Q: What does LDA on r²SCAN+rVV10 geometries give for Sc_Al–V_N complex at the 180° (10-10) domain wall in wurtzite AlN (zigzag IDB*, q = +1, defect sites (0.333, 0.667, 0) and (0.333, 0.667, 0.5) in the nonpolar parent cell, 1 defect per 93 Å²) (remark: not checked against measurements; uncorrected for its images' field, which can attract the wall)?
A: The binding energy of the defect to the domain wall, positive for attraction is 0.246 eV and the absolute difference in defect energy between the two domains is 0.195 eV.